- F on O's site in a stack of amorphous HfO2 and amorphous SiO2 between TiN(001) electrodes with 1.7 more O per nm², distance 2.1 Å to the electrode's outermost atomic plane, interface 2 with amorphous SiO<sub>2</sub>, bonds to 1 Si + 1 Ti, 8.6×10¹³ cm⁻²: PBEsol (remark: one site in one model; only its sign was checked against measurements) change in n-type Schottky barrier height, ΔSBH_n (positive with rising EWF) -0.21 eV
- LaMgGa (P-62m), r2SCAN structure: LAK + Boltzmann transport with a constant mean free path (remark: the same calculation in r2SCAN missed its lab check; so anisotropic that a polycrystal's value can lie far from the mean) effective carrier density derived from the magnitude of the averaged Hall coefficient at 295 K 0.227 ×10²² cm⁻³, Hall-effect mobility at 295 K per nm of carrier mean free path 1.92 cm²/Vs
- cubic gold (Fm-3m), vacancy-Ti pair (Vac<sub>Au</sub>–Ti<sub>Au</sub>), ground-state configuration along the migration path: PBEsol (remark: this method missed its lab check) relaxation volume -8.6 Å³
- interstitial C near the interface of SiO2 on 4H-SiC(11-20), 0.9 Å into the amorphous SiO2 from interface 1, bonded to 1 C + 2 Si at charge +2, bonded to 1 C + 2 Si at charge -2: HISS (remark: one site in one model; its depth differs with its charge; the same calculation in HSE06 missed its lab check) +2/+1 CTL referenced to the 4H-SiC VBM 0.31 eV
- dipolar dissociation (DD) channel e⁻ + Mo(PF<sub>3</sub>)<sub>4</sub> → [PF<sub>3</sub>]⁻ + [Mo(PF<sub>3</sub>)<sub>3</sub>]⁺ + e⁻ (gas phase): B2GP-PLYP-D3(BJ)//ωB97X-D3(BJ) (remark: not checked against measurements) thermodynamic threshold (T = 0 K) 10.32 eV
- Ge(100)-(2×1) with the dangling bond of each dimer atom saturated by H, band of the C-H stretch of CH2 bonded to C and N (mixed with the symmetric C-H stretch of CH3 bonded to N; antisymmetric C-H stretch of CH2 bonded to C and N; the lower in wavenumber of 2 such; one mode per cell) at the reacting site after the step Ge-H* + Hf(NEtMe)4 → Ge-Hf(NEtMe)3* + HNEtMe, in-plane cell area of 1.3 nm²: PBEsol (remark: the product may have lower forms) average bond length for the stretching mode 1.113 angstrom
- In-Ga-O in the amorphous phase (In:Ga at. ratio 1:5), Ga atom (bonded to 4 O at 1.81 to 1.90 Å), quenched structure 2, no defects: r2SCAN with semicore states (remark: such values missed their lab check; a learned potential made the glass) NQCC C_Q for Ga-71 11.6 MHz
- CCCHCHCHO* → CHCHCHCC* + O* on Cu(111): RPBE//rev-vdW-DF2 forward activation barrier from the adsorbed reactant 1.92 eV
- ZrCl4 adsorbed on hydroxylated anatase TiO2(001), with 4.7 terminal OH per nm², coverage 0.78 per nm², intact: RPA@PBEsol//r2SCAN+rVV10 (remark: not checked against measurements; the real surface's reconstruction is left out) electronic adsorption energy ΔE<sub>ads</sub>, exothermic negative -1.83 eV
- bare W(100), one impact of a neutral 8 eV He atom, incident along the normal, on a line that passes 1.86 Å from W at the top and 1.99 Å from W at the top, slab at 0 K, depths below the host's highest atom, negative above it: r2SCAN molecular dynamics (remark: one trajectory, not a mean) slab KE at t = 22.8 fs 0.14 eV, slab KE at t = 26.6 fs 0.30 eV, slab KE at t = 40.8 fs 0.82 eV, slab KE at t = 49.3 fs 0.77 eV, slab KE at t = 53 fs 0.68 eV, slab KE at t = 60.2 fs 0.48 eV
- α-quartz silica, O-O pair (O<sub>i</sub>–O<sub>i</sub>), charge +1, spin 1/2, about C2 symmetry, nucleus: Si with 4 O at 1.59 to 1.64 Å, 2.83 Å from the atom with the most spin, mean of 2 alike: DD-PBE0 on HSE06 geometries (remark: the isotropic part lacks core polarization) Si-29 contact hyperfine constant -0.97 MHz, axial spin-dipolar term b of the ²⁹Si A-tensor (A∥ = a<sub>iso</sub> + 2b) -0.60 MHz
- monoclinic HfO2 (P21/c), C on O's site next to Si on Hf's site, charge +1, spin 1/2, on the O site with 4 Hf at a mean 2.20 Å, about C1 symmetry, nucleus: O with 3 Hf at 2.06 to 2.14 Å, 2.7 Å from the atom with the most spin: HSE06 (remark: this charge is never the stable one) oxygen-17 hyperfine interaction tensor eigenvalue closest to zero -12.6 MHz, oxygen-17 hyperfine interaction tensor eigenvalue with the middle absolute value -12.8 MHz, ¹⁷O principal hyperfine coupling constant (largest in magnitude) -24.4 MHz, core-polarization contribution to the ¹⁷O isotropic hyperfine coupling constant 2.75 MHz
- the 180° domain wall on (10-10) in wurtzite Ga0.750La0.250N, the zigzag inversion boundary IDB*, one random arrangement of 216 sites: r2SCAN+rVV10 a (single domain) 3.389 angstrom, lattice parameter c of a single domain 5.389 angstrom
- a regular Si-N bond near the interface of Si3N4 on the polar faces of GaN, 1.1 Å into the amorphous Si3N4 from interface 2, the N face, (000-1), of GaN against Si3N4, total charge 0, reaction: Si-N + HF → Si-F + H-N: HISS (remark: one path at one site in one model; the bonds that change differ from those named; may include a change elsewhere in the stack; not checked against measurements) initial-state energy relative to the isolated neutral site and gas-phase HF -0.38 eV, transition-state energy relative to the isolated neutral site and gas-phase HF 2.46 eV, final-state energy relative to the isolated neutral site and gas-phase HF -1.01 eV
- an isolated pair of neutral Cd and La atoms, lowest electronic state found, relative to the separate atoms: scalar-relativistic Hartree-Fock (remark: not checked against measurements) interatomic potential energy U(r) at r = 0.8 Å 744.7 eV, interatomic potential energy U(r) at r = 0.9 Å 468.0 eV, interatomic potential energy U(r) at r = 1 Å 295.6 eV, interatomic potential energy U(r) at r = 1.1 Å 190.4 eV, interatomic potential energy U(r) at r = 1.2 Å 126.0 eV, interatomic potential energy U(r) at r = 1.3 Å 85.69 eV
- SiH<sub>2</sub>F-GeH<sub>3</sub> + HO<sub>2</sub>⁻ reaction in aqueous solution (Si–Ge bond oxidation, SiGe cluster model), multistep oxidation in 1 M etchant with 3 extra explicit solvent waters: ωB97M-V/SMD//B3LYP-D4 (remark: this method missed its lab check; no saddle was found, so a constrained structure stands in for it) electronic energy of the first saddle point (Si–O bond formation) measured from the separated reactants -23.3 kJ/mol
- gas-phase reaction AlH2(OMe) → AlH(OMe) + H: a collision-limit estimate on PBE0-D3(BJ) (remark: not checked against measurements) log10 of the upper limit to the high-pressure-limit rate constant (s⁻¹) at 200 °C -20.0, log10 of the upper limit to the high-pressure-limit rate constant (s⁻¹) at 300 °C -13.6, log10 of the upper limit to the high-pressure-limit rate constant (s⁻¹) at 400 °C -9.1
- MgCl<sub>2</sub> (10-14) surface, reaction Mg* + 2 Cl* + 2 N2H4(g) → Mg vacancy + MgCl2(N2H4)2(g) at a top Mg atom (originally bonded to 5 Cl), surface area of 1.56 nm² per cell: ωB97M-V//r2SCAN+rVV10 (remark: not checked against measurements) energy of the overall reaction per atom removed 0.72 eV
- reduced-density amorphous InGaZnO<sub>4</sub> (ρ = 5.53 g cm⁻³), O atom (bonded to 3 In at 2.03 to 2.18 Å), quenched structure 5, no defects: r2SCAN with semicore states (remark: such values missed their lab check; a learned potential made the glass) ¹⁷O quadrupole coupling C_Q (eQV_zz/h) 4.05 MHz
- amorphous In-Ga-Zn oxide (In:Ga:Zn = 1:1:2), O atom (of those within 4 Å) whose 1s level changes most at an O vacancy (charge +2): LAK with a full core hole on r2SCAN geometries (remark: such values missed their lab check; a learned potential made the glass; some sites aren't minima in HSE06; most sites include a lasting rearrangement of the glass) center of gravity of the O K-edge absorption spectrum between 528 and 548 eV (broadened by 1 eV, calibrated against the measured peak of ZnO, highest of 16 sites) 538.82 eV, site-to-site scatter of the normalized first moment of the O K-edge absorption spectrum (1σ, 16 sites) 0.22 eV, O K-edge XAS onset shift vs. the same atom without the defect (mean of 16 sites) -0.22 eV, minimum signed shift among 16 sites of the O K-edge NEXAFS onset from that of the same atom in the defect-free cell -1.12 eV, O K-edge XANES onset shift vs. the same atom without the defect (max of 16 sites) 0.98 eV, 1σ scatter of the energy shift of the O K-edge XAS onset over 16 sites 0.48 eV
- gas-phase dissociative ionization e⁻ + CF3CH2 → CH2=CF2 + F⁺ + 2 e⁻, parent molecule: 2,2,2-trifluoroethyl radical: PBE0-D3(BJ)//ωB97X-D3(BJ) (remark: not checked against measurements) thermodynamic threshold (T = 0 K) 20.12 eV
- neutral He atom interacting with a neutral Na atom in vacuum, classical trajectories on the repulsive branch of the lowest potential curve found, Na impinging on stationary He, laboratory impact energy: scalar-relativistic r2SCAN (remark: not checked against measurements) stopping cross section due to elastic nuclear collisions at 674 eV 166 eV Å², stopping cross section due to elastic nuclear collisions at 2023 eV 182 eV Å², stopping cross section due to elastic nuclear collisions at 6744 eV 189 eV Å², stopping cross section due to elastic nuclear collisions at 20231 eV 160 eV Å²
- PH<sub>3</sub>* dissociation to PH<sub>2</sub>* and H* on NiSi(010) with mixed Ni/Si termination (indexed with b < a < c): optB88-vdW//rev-vdW-DF2 (remark: not checked against measurements) reaction energy with each species adsorbed separately -0.66 eV
- the gas-phase ion-pair formation e⁻ + TaI4 → TaI3⁺ + I⁻ + e⁻: PBE0-D3(BJ)//ωB97X-D3(BJ) (remark: not checked against measurements) thermodynamic threshold (T = 0 K) 7.20 eV
- reaction AlCl2(OCH2CF3)(g) + e⁻ → AlCl(OCH2CF3)⁻(g) + Cl(g): B2GP-PLYP-D3(BJ)//ωB97X-D3(BJ) (remark: not checked against measurements) thermodynamic threshold (T = 0 K) 2.77 eV
- TaF<sub>5</sub>/Al<sub>3</sub>Ta(110) (Al-terminated): optB88-vdW//rev-vdW-DF2 (remark: the same calculation in rev-vdW-DF2 missed its lab check) adsorbate binding energy (negative = attractive) -2.34 eV, formation energy (reference species: Ta(s), HF(g), H<sub>2</sub>(g)) -8.07 eV
- aqueous cleavage of the Si-N bond of Si(SiH3)(NH2)2-NHSiH3 (a cluster model of silicon-rich nitride) by water (helped by H3PO4), with 3 extra explicit water molecules and 1 M etchant, via an associative route other than the lowest route identified: PBE0-D3(BJ)/SMD//B3LYP-D4 (remark: this method missed its lab check; ωB97M-V's Si-N barriers are far below those from measured etch rates) activation free energy at 25 °C (largest rise from the reactants or any earlier minimum) 66.9 kJ/mol
- the first transition state in the aqueous cleavage of the Si-Ge bond of SiH(OH)2-GeH3 (a cluster model of SiGe) by F⁻, 3 further explicit waters, etchant at 1 mol/L, associative path; at this point: Si-F forms: ωB97M-V/SMD//B3LYP-D4 WBI of the Si–Ge bond to the leaving group 0.91, IAO-derived charge of the silicon center 1.28 e, IAO partial charge of the leaving germanium atom 0.15 e, Si-F Wiberg bond order (forming bond) 0.16
- C (Fd-3m), under a constant hydrostatic pressure of 8 GPa, in shear on (111) along [11-2], other stresses relaxed, stress and strain counted from the hydrostatic state: r2SCAN lowest vibrational frequency of a small supercell strained 28% in shear (rigid translations removed, imaginary shown as negative) 16.38 THz
- Si–O bond cleavage in Si(OSiH<sub>3</sub>)<sub>2</sub>(OH)-OSiH<sub>3</sub> (a cluster model of SiO<sub>2</sub>) by HF together with H<sub>3</sub>O⁺ in aqueous solution, 3 extra explicit H2O, [preassociated etchant] = 1 M, associative mechanism: LC-ωPBE-D3(BJ)/SMD//B3LYP-D4 (remark: this method missed its lab check; in ωB97M-V/SMD it lies below a neighboring minimum, so is no barrier from that side) ΔG(separated reactants → Si-O cleavage TS3) at 25 °C 42.2 kJ/mol
- amorphous In2O3, O atom (bonded to 3 In; 2.65 Å from the defect) at an O vacancy (charge 0; the missing O was bonded to 3 In; nearest metals In at 1.9 Å, In at 2.4 Å, In at 3.1 Å, In at 3.7 Å and In at 3.8 Å): HSE06 on r2SCAN geometries (remark: such values missed their lab check; a learned potential made the glass; the structure isn't a minimum in HSE06; it may ionize in a larger cell; includes a lasting rearrangement of the glass) ¹⁷O quadrupole coupling C_Q (eQV_zz/h) 4.09 MHz
- β-Si<sub>3</sub>N<sub>4</sub>(0001) with 6.0 NH<sub>2</sub>/nm² and 6.0 NH/nm², band of the scissor of NH2 bonded to Si (one mode per cell) at the reacting site after the step N-HfCl3* + NH3 → N-HfCl2(NH2)* + HCl (earlier: HfCl4 binds at N-H and loses Cl as HCl), in-plane cell area of 1.5 nm²: PBEsol (remark: such values missed their lab check in r2SCAN+rVV10; the product may have lower forms) harm. freq. 1536 cm-1